{"compound": "copper", "space_group": "Fm-3m, #225", "system": "N atom adsorption on the (111) surface, one nitrogen atom per 7.6 Å of close-packed B ledge (triangular microfacet), attached to 1 Cu at the ledge's edge, 1 in the terrace and 2 at the ledge's foot, on an unreconstructed (332) vicinal face with 11.7 Å terraces", "method": "PBEsol", "z − z(unrelaxed step edge) [Å]": -0.84, "lateral position relative to the bulk-terminated step edge (lower-terrace side positive) [Å]": 1.56, "d_min(N-Cu) [Å]": 1.85}